crystal, symmetry, functional, result
Cs2CeBr2Cl4, I4/mmm, r²SCAN+rVV10, magnitude of CQ(Cl) 3.77 MHz; maximum chlorine nuclear quadrupole resonance (NQR) frequency 1.89 MHz
hexagonal intermetallic Y3Mg3CuZn2, P-62m, DFT-r2SCAN, magnitude of CQ(Zn) 2.43 MHz; maximum zinc nuclear quadrupole resonance (NQR) frequency 0.730 MHz
hexagonal HfTiCAs, P6_3mc, DFT-r2SCAN, magnitude of CQ(Ti) 5.46 MHz; maximum titanium nuclear quadrupole resonance (NQR) frequency 1.17 MHz; Vzz at the C nucleus 0.19 ×10²¹ V/m²; C-site field-gradient asymmetry parameter 0.00; Vzz at the As nucleus -5.00 ×10²¹ V/m²; As-site field-gradient asymmetry parameter 0.00
tetragonal Ba2TiSe2S2, I4/mmm, r²SCAN+rVV10, magnitude of CQ(Ti) 3.78 MHz; maximum titanium nuclear quadrupole resonance (NQR) frequency 0.809 MHz; Vzz at the Se nucleus 7.30 ×10²¹ V/m²; Se-site field-gradient asymmetry parameter 0.00; Vzz at the S nucleus 3.58 ×10²¹ V/m²; S-site field-gradient asymmetry parameter 0.03